Relaxed structures from a DFT study of Nb on Zn's site in MgZnO2 (Pmc21)

They can include metastable forms and reference structures, such as a clean host or a free molecule. Learned potentials proposed many of the starting structures, and made any amorphous part.

A periodic cell (Mg16NbO32Zn15, charge +3), relaxed in DD-RSH-CAM with forces of up to 0.29 eV/Å left:
64
Lattice="-6.5291 5.614 5.1527 -6.5291 5.614 -5.1527 -6.5291 -5.614 5.1527" pbc="T T T"
Mg -6.543 4.547 -2.607
Mg -9.777 4.672 -2.588
O -8.174 3.76 -1.987
O -4.898 3.773 -1.984
O -9.792 6.517 -1.956
Mg -9.717 0.891 -0.064
Zn -11.427 3.923 -0.097
Mg -6.519 0.965 -0.003
Mg -3.277 0.965 -0.004
Zn -8.166 3.744 -0.009
Zn -4.898 3.728 0.012
Mg -13.053 6.583 0.012
Mg -9.802 6.583 0.012
Zn -11.428 9.338 -0.007
O -8.18 1.853 0.591
O -4.898 1.853 0.603
O -13.049 4.688 0.61
O -9.807 4.689 0.61
O -6.54 4.678 0.609
O -11.428 7.471 0.599
O -13.057 10.315 0.609
O -11.427 1.799 0.808
Mg -9.783 -1.066 2.546
Zn -14.861 1.944 2.524
Zn -7.996 1.944 2.524
Mg -6.549 -0.942 2.565
Zn -4.899 1.861 2.583
Mg -13.142 4.742 2.553
Mg -9.714 4.741 2.553
Mg -6.508 4.65 2.577
Zn -14.685 7.498 2.576
Zn -11.427 7.489 2.578
Nb -11.426 1.854 2.654
O -4.899 -1.875 3.118
O -11.428 3.65 3.092
O -16.345 6.541 3.144
O -8.153 -1.854 3.165
O -6.534 0.903 3.197
O -12.954 0.954 3.17
O -9.904 0.956 3.168
O -4.898 3.739 3.167
O -14.686 3.756 3.159
O -8.168 3.756 3.159
O -13.062 6.548 3.189
O -9.793 6.547 3.189
Mg -6.609 -4.723 5.089
Zn -8.161 -1.87 5.144
Zn -14.697 3.739 5.154
Zn -8.158 3.739 5.153
Mg -13.103 0.918 5.281
Mg -9.752 0.919 5.28
Zn -11.427 3.8 5.336
O -11.428 1.861 5.568
O -8.145 -3.761 5.744
O -14.698 1.862 5.739
O -8.156 1.862 5.739
O -13.066 4.703 5.743
O -9.789 4.703 5.743
O -9.786 -0.935 5.761
O -16.327 4.701 5.761
Mg -9.818 -0.964 7.729
Zn -14.699 1.884 7.729
Zn -11.427 1.863 7.685
O -13.039 0.927 8.297

A periodic cell (Mg16NbO32Zn15, charge +2, net moment 1 μB), relaxed in DD-RSH-CAM with forces of up to 0.17 eV/Å left:
64
Lattice="-6.5291 5.614 5.1527 -6.5291 5.614 -5.1527 -6.5291 -5.614 5.1527" pbc="T T T"
Mg -6.564 4.583 -2.618
O -8.179 3.756 -1.994
O -4.899 3.804 -2.001
O -9.805 6.524 -1.969
Mg -9.78 0.931 -0.042
Mg -6.528 0.958 -0.011
Mg -3.27 0.958 -0.01
Zn -8.175 3.739 -0.01
Zn -4.899 3.739 0
Zn -11.428 3.78 -0.031
Mg -13.041 6.571 0
Mg -9.816 6.572 0
Zn -11.429 9.351 -0.012
O -8.179 1.851 0.569
O -4.899 1.858 0.579
O -13.047 4.687 0.593
O -9.81 4.687 0.593
O -6.543 4.676 0.605
O -11.428 7.483 0.595
O -13.061 10.32 0.591
O -11.428 1.829 0.778
Mg -9.764 -1.032 2.535
Zn -14.823 1.922 2.522
Zn -8.033 1.923 2.521
Mg -13.098 4.72 2.546
Mg -9.76 4.72 2.547
Mg -6.53 -0.949 2.573
Mg -3.268 -0.948 2.573
Zn -4.899 1.87 2.565
Mg -6.521 4.656 2.576
Zn -14.687 7.491 2.576
Zn -11.428 7.503 2.575
Nb -11.427 1.792 2.786
O -4.899 -1.896 3.133
O -11.429 3.73 3.135
O -14.682 3.762 3.149
O -8.175 3.761 3.149
O -16.353 6.546 3.136
O -8.148 -1.858 3.159
O -13.088 0.945 3.159
O -9.768 0.944 3.158
O -6.522 0.91 3.183
O -4.899 3.749 3.156
O -13.058 6.549 3.179
O -9.799 6.549 3.179
Mg -6.547 -4.683 5.112
Zn -8.153 -1.875 5.142
Zn -14.694 3.745 5.142
Zn -8.163 3.745 5.143
Mg -13.132 0.907 5.23
Mg -9.724 0.907 5.231
Zn -11.428 3.819 5.223
O -11.428 1.843 5.477
O -8.148 -3.763 5.721
O -14.712 1.863 5.737
O -8.145 1.863 5.736
O -16.325 4.706 5.743
O -9.785 -0.938 5.758
O -13.065 4.701 5.752
O -9.792 4.701 5.752
Zn -11.428 1.865 7.647
Mg -9.807 -0.959 7.728
Zn -14.698 1.876 7.729
O -13.032 0.932 8.289

A periodic cell (Mg16NbO32Zn15, charge +1, net moment 2 μB), relaxed in DD-RSH-CAM:
64
Lattice="-6.5291 5.614 5.1527 -6.5291 5.614 -5.1527 -6.5291 -5.614 5.1527" pbc="T T T"
Mg -6.564 4.601 -2.608
Mg -9.797 4.668 -2.564
O -8.182 3.747 -1.985
O -4.898 3.788 -1.998
O -9.811 6.531 -1.967
Mg -9.805 0.949 -0.015
Mg -6.534 0.96 -0.001
Mg -3.261 0.96 -0.001
Zn -11.428 3.74 -0.01
Zn -8.173 3.737 0.001
Zn -4.898 3.745 0
Mg -13.043 6.574 -0.003
Mg -9.813 6.575 -0.002
Zn -11.428 9.354 -0.002
O -8.177 1.851 0.577
O -4.898 1.858 0.575
O -13.052 4.699 0.588
O -9.804 4.701 0.588
O -6.54 4.671 0.625
O -11.428 7.48 0.6
O -13.064 10.311 0.587
O -11.427 1.857 0.684
Mg -9.762 -1.012 2.545
Zn -14.764 1.881 2.55
Zn -8.087 1.88 2.548
Mg -13.095 4.732 2.546
Mg -9.762 4.732 2.545
Mg -6.529 -0.947 2.587
Zn -4.898 1.872 2.562
Mg -16.33 4.649 2.59
Mg -6.525 4.65 2.591
Zn -14.699 7.489 2.581
Zn -11.427 7.5 2.585
Nb -11.428 1.86 2.851
O -4.899 -1.891 3.131
O -16.35 6.537 3.147
O -8.144 -1.866 3.166
O -13.146 0.86 3.199
O -9.707 0.863 3.2
O -6.512 0.915 3.185
O -4.898 3.747 3.165
O -14.673 3.753 3.152
O -8.183 3.753 3.151
O -11.428 3.854 3.155
O -13.066 6.56 3.187
O -9.789 6.56 3.187
Mg -6.52 -4.666 5.14
Zn -14.685 3.744 5.146
Zn -8.171 3.744 5.145
Zn -8.154 -1.877 5.152
Mg -13.13 0.9 5.199
Mg -9.726 0.9 5.2
Zn -11.427 3.831 5.204
O -11.428 1.853 5.502
O -8.148 -3.763 5.731
O -14.709 1.862 5.745
O -8.146 1.862 5.744
O -16.321 4.698 5.739
O -9.787 -0.943 5.777
O -13.068 4.708 5.769
O -9.787 4.708 5.77
Zn -14.685 1.875 7.736
Zn -11.429 1.863 7.661
O -13.035 0.923 8.303

A periodic cell (Mg16NbO32Zn15, charge -1), relaxed in DD-RSH-CAM with forces of up to 0.21 eV/Å left:
64
Lattice="-6.5291 5.614 5.1527 -6.5291 5.614 -5.1527 -6.5291 -5.614 5.1527" pbc="T T T"
Mg -6.554 4.548 -2.564
O -8.195 3.728 -1.985
O -4.893 3.737 -1.987
O -9.799 6.53 -1.959
Mg -9.727 0.919 -0.054
Mg -6.516 0.949 -0.004
Mg -3.274 0.956 0
Zn -8.172 3.737 0.008
Zn -4.887 3.747 0.004
Zn -11.43 3.872 -0.049
Mg -9.804 6.577 0.009
Zn -11.411 9.373 0.01
O -11.409 1.869 0.482
O -8.154 1.851 0.585
O -4.894 1.861 0.593
O -13.062 4.727 0.612
O -9.789 4.713 0.618
O -6.536 4.664 0.624
O -11.434 7.483 0.581
O -13.041 10.353 0.634
Nb -11.744 1.749 2.392
Mg -9.832 -0.88 2.589
Mg -6.55 -0.926 2.56
Mg -3.269 -0.942 2.571
Zn -14.787 1.927 2.562
Zn -8.165 1.891 2.582
Zn -4.914 1.87 2.584
Mg -13.031 4.627 2.583
Mg -6.511 4.644 2.576
Mg -9.76 4.668 2.587
Zn -14.68 7.453 2.57
Zn -11.423 7.462 2.575
O -4.912 -1.836 3.145
O -8.19 -1.811 3.152
O -6.545 0.926 3.187
O -9.857 1.032 3.178
O -11.358 3.705 3.162
O -14.708 3.784 3.17
O -8.135 3.771 3.172
O -4.883 3.759 3.168
O -16.331 6.535 3.161
O -13.052 6.502 3.183
O -9.794 6.524 3.192
O -13.12 0.816 3.315
Mg -6.599 -4.695 5.034
Zn -8.166 -1.835 5.145
Mg -9.802 0.989 5.147
Mg -6.541 0.973 5.153
Zn -14.69 3.761 5.164
Zn -11.406 3.756 5.162
Zn -8.155 3.763 5.159
Mg -13.088 0.925 5.314
O -8.149 -3.745 5.728
O -9.798 -0.879 5.741
O -14.715 1.874 5.748
O -11.443 1.867 5.73
O -8.166 1.879 5.736
O -13.045 4.701 5.748
O -16.318 4.718 5.773
O -9.783 4.714 5.766
Mg -9.803 -0.933 7.705
Zn -14.735 1.914 7.736
Zn -11.418 1.891 7.72
O -13.071 0.924 8.255

A periodic cell (Mg16NbO32Zn15, net moment 1 μB), relaxed in DD-RSH-CAM:
64
Lattice="-6.5291 5.614 5.1527 -6.5291 5.614 -5.1527 -6.5291 -5.614 5.1527" pbc="T T T"
Mg -6.557 4.581 -2.625
Mg -9.804 4.672 -2.521
O -8.168 3.758 -1.972
O -4.897 3.79 -1.986
O -9.795 6.554 -1.954
Mg -6.515 0.945 0.004
Mg -3.28 0.945 0.004
Zn -8.164 3.74 0.007
Zn -4.897 3.756 0.015
Mg -13.048 6.57 0.007
Mg -9.805 6.57 0.008
Zn -11.427 9.341 -0.021
Mg -13.074 0.922 0.053
Mg -9.779 0.922 0.052
Zn -11.427 3.799 0.157
O -8.148 1.862 0.579
O -4.897 1.871 0.585
O -6.533 4.692 0.622
O -11.426 7.469 0.601
O -13.062 10.266 0.591
O -11.426 1.813 0.702
O -13.114 4.728 0.65
O -9.74 4.728 0.65
Mg -9.767 -1.03 2.529
Zn -14.782 1.906 2.534
Zn -8.07 1.905 2.533
Mg -6.521 -0.942 2.632
Zn -4.897 1.86 2.571
Mg -16.338 4.684 2.605
Mg -6.516 4.685 2.604
Mg -13.136 4.76 2.582
Mg -9.716 4.761 2.582
Zn -14.76 7.489 2.587
Zn -11.427 7.504 2.586
Nb -11.428 1.935 2.8
O -11.426 3.788 2.86
O -13.115 0.882 3.024
O -9.74 0.885 3.025
O -8.157 -1.856 3.18
O -6.528 0.941 3.198
O -4.898 3.741 3.152
O -14.685 3.756 3.173
O -8.169 3.755 3.172
O -13.068 6.584 3.193
O -9.786 6.586 3.193
O -16.322 6.514 3.267
O -4.897 -1.684 3.407
O -11.425 1.707 4.772
Mg -13.122 0.9 5.133
Mg -9.729 0.898 5.131
Zn -8.161 -1.875 5.16
Zn -14.652 3.738 5.173
Zn -8.201 3.739 5.173
O -8.176 -3.753 5.732
O -14.696 1.846 5.732
O -8.157 1.846 5.731
O -16.32 4.652 5.744
O -9.79 -0.923 5.776
Zn -11.427 3.491 5.778
O -13.049 4.708 5.779
O -9.804 4.708 5.779
Zn -14.622 1.875 7.74
Zn -11.427 1.975 7.792
O -13.06 0.899 8.42

A periodic cell (Mg16NbO32Zn15, charge -1, net moment 2 μB), relaxed in DD-RSH-CAM:
64
Lattice="-6.5291 5.614 5.1527 -6.5291 5.614 -5.1527 -6.5291 -5.614 5.1527" pbc="T T T"
Mg -6.56 4.598 -2.61
Mg -9.799 4.666 -2.563
O -8.179 3.748 -1.991
O -4.899 3.778 -2.004
O -9.81 6.527 -1.966
Mg -13.043 0.949 -0.007
Mg -9.813 0.949 -0.007
Mg -6.537 0.964 -0.003
Mg -3.26 0.964 -0.003
Zn -11.427 3.735 -0.001
Zn -8.175 3.74 -0.001
Zn -4.898 3.754 -0.002
Mg -13.042 6.573 -0.004
Mg -9.813 6.573 -0.004
Zn -11.427 9.359 -0.005
O -8.18 1.852 0.573
O -4.899 1.861 0.569
O -13.054 4.709 0.592
O -9.801 4.709 0.592
O -6.542 4.673 0.627
O -11.427 7.481 0.591
O -13.063 10.314 0.592
O -11.428 1.856 0.7
Mg -9.766 -1.016 2.542
Zn -14.76 1.877 2.547
Zn -8.095 1.878 2.546
Mg -13.098 4.733 2.543
Mg -9.757 4.732 2.543
Mg -6.527 -0.949 2.589
Zn -4.899 1.864 2.558
Mg -16.331 4.652 2.591
Mg -6.524 4.653 2.591
Zn -14.705 7.482 2.581
Zn -11.428 7.49 2.58
Nb -11.427 1.862 2.884
O -4.899 -1.883 3.139
O -14.674 3.751 3.149
O -8.181 3.751 3.149
O -11.428 3.861 3.144
O -8.147 -1.867 3.162
O -9.714 0.849 3.2
O -13.141 0.85 3.2
O -6.517 0.913 3.186
O -4.899 3.74 3.16
O -16.347 6.529 3.161
O -13.065 6.557 3.19
O -9.791 6.557 3.19
Zn -14.681 3.749 5.145
Zn -8.174 3.749 5.145
Zn -8.151 -1.874 5.151
Mg -13.128 0.899 5.2
Mg -9.727 0.899 5.2
Zn -11.427 3.838 5.206
O -11.427 1.854 5.476
O -8.147 -3.762 5.726
O -14.711 1.862 5.736
O -8.144 1.862 5.737
O -16.321 4.7 5.744
O -9.784 -0.941 5.78
O -13.071 4.722 5.774
O -9.784 4.722 5.774
Zn -14.68 1.868 7.734
Zn -11.428 1.863 7.656
O -13.038 0.915 8.314

A periodic cell (Mg16NbO32Zn15, net moment 1 μB), relaxed in HSE06:
64
Lattice="-6.5291 5.614 5.1527 -6.5291 5.614 -5.1527 -6.5291 -5.614 5.1527" pbc="T T T"
Mg -6.555 4.58 -2.624
Mg -9.809 4.661 -2.526
O -8.171 3.754 -1.974
O -4.897 3.788 -1.981
O -9.794 6.548 -1.96
Mg -13.07 0.93 0.044
Mg -9.784 0.93 0.043
Mg -3.284 0.95 0.004
Mg -6.511 0.95 0.004
Zn -8.166 3.738 0.003
Zn -4.897 3.758 0.014
Mg -13.046 6.574 0.008
Mg -9.807 6.574 0.007
Zn -11.426 9.342 -0.02
Zn -11.427 3.791 0.164
O -8.149 1.862 0.577
O -4.897 1.879 0.591
O -6.536 4.685 0.623
O -11.426 7.475 0.609
O -13.065 10.267 0.582
O -11.427 1.812 0.704
O -13.114 4.726 0.651
O -9.739 4.726 0.651
Mg -9.768 -1.035 2.528
Zn -14.784 1.91 2.532
Zn -8.069 1.91 2.532
Mg -6.515 -0.953 2.626
Zn -4.897 1.855 2.572
Mg -16.339 4.672 2.605
Mg -6.514 4.672 2.605
Mg -13.134 4.765 2.592
Mg -9.719 4.765 2.592
Zn -14.767 7.491 2.583
Zn -11.427 7.507 2.59
Nb -11.427 1.946 2.811
O -11.426 3.807 2.893
O -13.12 0.884 3.029
O -9.733 0.883 3.028
O -8.153 -1.86 3.178
O -6.53 0.934 3.192
O -4.897 3.73 3.157
O -14.683 3.754 3.176
O -8.17 3.754 3.176
O -16.333 6.515 3.247
O -13.073 6.599 3.19
O -9.78 6.599 3.19
O -4.897 -1.702 3.413
O -11.426 1.716 4.794
Mg -13.128 0.899 5.135
Mg -9.724 0.898 5.133
Zn -8.158 -1.876 5.155
Zn -14.646 3.74 5.17
Zn -8.207 3.74 5.17
O -8.176 -3.752 5.73
O -14.699 1.853 5.736
O -8.155 1.853 5.736
O -16.317 4.654 5.735
O -9.788 -0.929 5.775
Zn -11.427 3.477 5.807
O -13.039 4.704 5.768
O -9.814 4.703 5.769
Zn -14.616 1.877 7.736
Zn -11.427 1.975 7.761
O -13.05 0.901 8.4
